Calculated properties

Si, Sc at an interstitial site (Sc_i), charge 0, spin 3/2, about Td symmetry, nucleus: Si with 4 Si at 2.34 to 2.45 Å and 1 Sc at 2.79 Å, 2.79 Å from the atom with the most spin, mean of 6 alike
functional: DD-PBE0 on HSE06 geometries
remark: the ground state is unsure; sensitive to the k-mesh
Voronoi spin population of the atom: 0.117 electrons